Simulation summary

When Bi3SbSSeTe4 (Cm) is calculated with HSE06+D3(BJ) (remark: doubtful: it includes the strain energy of another functional's geometry), the mixing energy relative to Sb4SSeTe4 and Bi4SSeTe4 in the Cm structure is 8.923 meV/atom.